DFT results

[r2SCAN meta-GGA] Ba2TaO4 [I4/mmm]: crystal elongation from the Wulff construction = 1, flatness of the equilibrium crystal shape = 1.78, relative area of the most exposed facet family in the Wulff construction = 43 %, mean specific surface energy of the Wulff polyhedron = 0.613 J m⁻², formation energy E_f of 5 nm NPs = -2.965 eV atom⁻¹, degree of sphericity of the equilibrium crystal habit = 0.87